Calculated properties

We ran r2SCAN ΔSCF on r2SCAN+rVV10 geometries on a Cl atom (bonded to W; Cl-W 2.31 Å) of intact adsorbed WCl6 on bare Ir(111) (coverage 0.98 per nm²) (remark: not checked against measurements; at best metastable, as a reacted form is lower) and found that its core-level Cl 2p3/2 binding-energy shift (relative to Cl bonded to W in gaseous WCl6, after adding the adsorbate-free surface's work function) is -2.28 eV, its initial-state part of the Cl 2p3/2 shift (relative to Cl bonded to W in gaseous WCl6, after adding the adsorbate-free surface's work function) is -0.30 eV and its final-state (screening) part of the Cl 2p3/2 shift (relative to Cl bonded to W in gaseous WCl6, after adding the adsorbate-free surface's work function) is -1.98 eV.
When an O atom (bonded to 2 In and 1 Zn at 1.91 to 2.06 Å) in non-crystalline In–Ga–Zn oxide with [In]:[Ga]:[Zn] = 2:1:2 (non-defective cell, melt-quench realization 5) is calculated with HSE06 on r2SCAN geometries (remark: such values missed their lab check; a learned potential made the glass), the quadrupole coupling C_Q of ¹⁷O is 5.17 MHz.
When an O atom (bonded to 1 In, 1 Ga and 1 Zn at 1.88 to 2.11 Å) in amorphous In-Ga-Zn oxide (In:Ga:Zn = 3:2:1) (defect-free, quenched sample 3) is calculated with r²SCAN (remark: such values missed their lab check; a learned potential made the glass), the quadrupole coupling C_Q of ¹⁷O is 2.64 MHz and the field-gradient asymmetry η is 0.85.
When vanadium at the Ge position in rutile germanium oxide [P42/mnm, #136] (charge -1, spin 1, about D2h symmetry, nucleus: O with 2 Ge at 1.84 to 1.85 Å and 1 V at 1.97 Å, 1.97 Å from the atom with the most spin, mean of 4 alike) is calculated with HSE06, the isotropic ¹⁷O hyperfine coupling a is 3.67 MHz, the axial ¹⁷O hyperfine coupling b (A∥ = a + 2b) is -0.96 MHz, the net spin on the atom (in its Voronoi cell) is 0.026 electrons and the net s spin on the atom (in its PAW sphere) is -0.001 electrons.
When a Hf–Hf defect pair (HfAl–HfAl) in 2H-aluminium nitride (0 charge state, spin-1, near-Cs symmetry) is calculated with HSE06 (remark: the ground state is unsure), the net spin on all the Al atoms is 0.34 electrons, the net spin on all the Hf atoms is 1.10 electrons and the net spin on all the N atoms is 0.55 electrons.
When the reaction WOF4* → WOF3* + F* on Si-terminated tetragonal WSi2(112) precovered with 7.2 H per nm² (1.24 nm² cell) is calculated with harmonic transition-state theory on optB88-vdW//rev-vdW-DF2 (remark: the same calculation in rev-vdW-DF2 missed its lab check on clean surfaces' barriers; the barrier may be too high, as the path starts above the reactants' lowest state; the layer rearranges into a higher form than its reference, and a lower one may exist; may be too fast, as any rise to the separated fragments isn't counted), the log10 of the forward rate constant in s⁻¹ (200 °C) is 5.3, the log10 of the forward rate constant in s⁻¹ (300 °C) is 6.5 and the log10 of the forward rate constant in s⁻¹ (400 °C) is 7.4.
When the gas-phase proton-transfer ligand exchange between NiCl2 and CH3CH(CH3)OH forming Ni(CH3CH(CH3)O)Cl + HCl is calculated with CCSD(T)//ωB97X-D3(BJ) (remark: the same calculation in ωB97M-V missed its lab check on transition metals' reaction enthalpies; a large T1 diagnostic), the reaction enthalpy at 298 K is 46.9 kJ/mol.
When Ir at the Ga position (IrGa) in zincblende gallium(III) phosphide [F-43m, #216] (total spin moment of 1 μB in the +1 charge state and 0 μB in the 0 charge state) is calculated with r²SCAN (remark: the spin is unsure; other motions may carry the capture; such barriers missed their lab check, and real ones can be far lower), the Marcus capture barrier (electron capture at charge +1) is 1.42 eV.